Computed values

## In3P2As [P3m1]
PBEsol+D3(BJ)-ATM results
remark: without LO-TO splitting
highest zone-center phonon frequency: 332 cm⁻¹

## Cu2O [Pn-3m], -1.5% uniaxial strain along [111]
rigid-ion Morse (force field) results
remark: without LO-TO splitting
highest zone-center phonon frequency: 713 cm⁻¹
lab value: unstrained Cu2O (Pn-3m): highest zone-centre phonon = 79 meV, or 637 cm⁻¹ (Γ4- (Γ15-) mode)